DFT results

CuCl, sheet
functional: PET-MAD-S 1.6 (machine-learned potential)
mean in-plane Young's modulus of the sheet: 16.41 N/m

GeS, sheet
functional: PET-OMat-S (machine-learned potential)
mean in-plane Young's modulus of the sheet: 36.40 N/m

GaSe, sheet
functional: r2SCAN+D3(BJ)
mean in-plane Young's modulus of the sheet: 78.39 N/m

SnS, sheet
functional: PBEsol
mean in-plane Young's modulus of the sheet: 33.78 N/m

WSe2, sheet
functional: r²SCAN
mean in-plane Young's modulus of the sheet: 123.7 N/m

GeI2, sheet
functional: r2SCAN+D3(BJ)
mean in-plane Young's modulus of the sheet: 27.21 N/m

SnSe, sheet
functional: PET-OMAD-S (machine-learned potential)
mean in-plane Young's modulus of the sheet: 37.55 N/m

WMoTe4, sheet
functional: PET-MAD-S 1.6 (machine-learned potential)
mean in-plane Young's modulus of the sheet: 74.41 N/m